First-principles data

* ordered Na₀.₅Li₀.₅S (P3m1): PBEsol+D3(BJ) conduction-band effective mass 0.45 m₀